ZnTi₄SiC₂ (P-6m2, no. 187) was studied in PBEsol+DMFT, where its max. long-lived d moment (PM state) equals 0.085 Bohr magnetons, its maximum equal-time d-shell moment equals 1.567 Bohr magnetons and its quasiparticle mass enhancement factor m*/mb equals 1.109.
Mn₅Sc (F-43m, no. 216) was studied in WC (remark: not the ground state), where its magnetic moment per atom equals 2.8 μB/atom.
Sn₂Ir₂Cd (P-3m1, no. 164) (under biaxial strain of +3% in the (0001) plane, other dimensions fixed) was studied in r2SCAN (remark: doubtful), where its energy difference ΔE with respect to the unstrained lattice equals 31.28 meV per atom.
CrTaC (P3m1, no. 156) (+1.5% biaxial strain parallel to (11-20)) was studied in PBEsol, where its N(E) within ~0.2 eV of EF equals 0.452 states/eV per atom, its avg. Fermi velocity vF equals 3.859 10⁵ m/s, its energy difference ΔE with respect to the unstrained lattice equals 8.895 meV per atom and its mean in-plane normal stress in the tension-positive convention equals 7.907 GPa.
LiHfIrGe (F-43m) (+3% shear strain between [001] and [110]) was studied in B3PW91, where its calculated minimum direct energy gap equals 2.458 eV.
Within PET-OMAD-S (machine-learned potential), Rh₉TiZr₂ (P-3m1, no. 164) is found to have a ΔHf of -0.7 eV atom⁻¹.
Within LDA, Cu3Au-type Ni₃Pt is found to have a magnetic moment per atom of 0.5 μB/atom. Experiment gives it a saturation moment per atom of 0.415 μB (Cu3Au type, 0 K, ordered state).
AlCuNi₂ (I4/mmm, no. 139) (+0.5% biaxial strain parallel to (001)) was studied in LDA, where its N(E) within ~0.2 eV of EF equals 0.306 states/eV per atom, its avg. Fermi velocity vF equals 7.068 10⁵ m/s, its energy difference ΔE with respect to the unstrained lattice equals 0.178 meV per atom and its mean in-plane normal stress in the tension-positive convention equals 0.705 GPa.